## Mg2RhIrO6 in No. 146, calculated at 300 K
r²SCAN results
phonon frequency at which cumulative κ_lat reaches 50% of the total: 74 cm-1
phonon frequency at which cumulative κ_lat reaches 90% of the total: 147 cm-1

## MgNiF6 in No. 148, calculated at 600 K
r2SCAN+U results
phonon frequency at which cumulative κ_lat reaches 50% of the total: 77 cm-1
phonon frequency at which cumulative κ_lat reaches 90% of the total: 240 cm-1

## ordered Mg0.75Zn0.25O in No. 47, calculated at 600 K
r²SCAN results
phonon frequency at which cumulative κ_lat reaches 50% of the total: 89 cm-1
phonon frequency at which cumulative κ_lat reaches 90% of the total: 385 cm-1

## Mg2BN2Br in C2/c, at 600 K
r²SCAN results
phonon frequency at which cumulative κ_lat reaches 50% of the total: 88 cm-1
phonon frequency at which cumulative κ_lat reaches 90% of the total: 364 cm-1

## Ba2Cu(BO3)2 in C2/m, at 600 K
r²SCAN results
phonon frequency at which cumulative κ_lat reaches 50% of the total: 57 cm-1
phonon frequency at which cumulative κ_lat reaches 90% of the total: 219 cm-1

## DyVO4 in I41/a, at 300 K
r²SCAN results
phonon frequency at which cumulative κ_lat reaches 50% of the total: 64 cm-1
phonon frequency at which cumulative κ_lat reaches 90% of the total: 232 cm-1

## Ga4Al2O9 in No. 165, calculated at 300 K
r²SCAN results
phonon frequency at which cumulative κ_lat reaches 50% of the total: 95 cm-1
phonon frequency at which cumulative κ_lat reaches 90% of the total: 177 cm-1

## zinc sulfide (ZnS) in No. 156, calculated at 300 K
r²SCAN results
phonon frequency at which cumulative κ_lat reaches 50% of the total: 61 cm-1
phonon frequency at which cumulative κ_lat reaches 90% of the total: 112 cm-1

## ordered Sr0.75Ca0.25Te in No. 65, calculated at 300 K
r2SCAN+rVV10 results
phonon frequency at which cumulative κ_lat reaches 50% of the total: 50 cm-1
phonon frequency at which cumulative κ_lat reaches 90% of the total: 90 cm-1

## ordered BaSe0.8S0.2 in No. 71, calculated at 300 K
r2SCAN+rVV10 results
phonon frequency at which cumulative κ_lat reaches 50% of the total: 45 cm-1
phonon frequency at which cumulative κ_lat reaches 90% of the total: 90 cm-1

## cubic perovskite strontium metasilicate, calculated at 300 K
r²SCAN results
phonon frequency at which cumulative κ_lat reaches 50% of the total: 131 cm-1
phonon frequency at which cumulative κ_lat reaches 90% of the total: 379 cm-1

## CuMgRhO4 in No. 74, calculated at 600 K
r²SCAN results
phonon frequency at which cumulative κ_lat reaches 50% of the total: 67 cm-1
phonon frequency at which cumulative κ_lat reaches 90% of the total: 180 cm-1